First-principles data

formula  symmetry  system  method  remark  result
InNaAs  C2/m  ε_biax = +1% in the (001) plane, all other strains zero  BLYP  -  average DOS within approximately ±0.2 eV of the Fermi level 0.083 states/eV per atom
SnAuSc  P6₃/mmc  -  hybrid DFT (HSE06)  doubtful: it includes the strain energy of another functional's geometry  E − E(P-62m) 60.27 meV/atom
TaCrSr₂O₆  P4/mbm  -  r2SCANh  not the ground state  max. atomic spin moment ms 2.778 μ_B; median photon energy of the optical transitions 9.297 eV
Cu₂MgGeSe₄  I-4  -  hybrid DFT (HSE06)  -  calculated energy gap 1.5 eV
IrCo2RuSi4  Pmmm  at 5 GPa  MVS  -  average DOS within approximately ±0.2 eV of the Fermi level 0.466 states/eV per atom
Pb₃MgS₃Se  R3m  under biaxial strain of +4.5% in the (0001) plane  TASK  -  median photon energy of the optical transitions 4.420 eV
Zr5Si4  R-3m  +1.5% biaxial strain in the (0001) plane  SG4  doubtful  strain energy 1.967 meV/atom
Mo₂W₂Se₃Te₅  Cm  -  r2SCAN+rVV10  -  shortest Mo–X distance (X in the first shell) 2.550 angstrom; longest Mo bond length in the first coordination shell 2.723 angstrom